| crystal | case | theory | remark | effective correlation energy U_eff at charge state 0 [eV] | effective correlation energy U_eff at charge state -1 [eV] |
|---|---|---|---|---|---|
| near-interface C vacancy at nitrided SiO2 on the polar faces of 4H-SiC | 0.8 Å into the 4H-SiC from interface 2, the C face, (000-1), of 4H-SiC against nitrided SiO2, at a site bonded to 1 O + 3 Si | hybrid DFT (HSE06) | one site in one model; this method missed its lab check | 2.58 | 0.10 |